Computed values

Ti2SiSb3 [P-4m2] / r²SCAN / density of states at the Fermi level with spin-orbit coupling: 0.36 per eV per atom
BaHfGeO5 [C2/c] / r²SCAN / average volume of barium atoms by Bader partitioning: 23.5 Å3 / average volume of hafnium atoms by Bader partitioning: 10.1 Å3 / average volume of germanium atoms by Bader partitioning: 8.1 Å3 / average volume of oxygen atoms by Bader partitioning: 15.4 Å3
La2SnBr8 [C2/m] / r²SCAN+rVV10 / mean Bader charge on lanthanum atoms: 2.01 e / mean Bader charge on tin atoms: 1.20 e / mean Bader charge on bromine atoms: -0.65 e
V5GaC2 [Immm] / r²SCAN / maximum ρλ over the transport axes: 29.3 ×10⁻¹⁶ Ω m²